DFT results

Ca2PBr (R-3m), (0001) surface by r²SCAN+rVV10 (remark: may be polar) -> surface energy 1.01 J/m2
InCd₃AgS₅ (P1, no. 1), (001)-oriented surface by r2SCAN meta-GGA -> surface energy 0.43 J/m2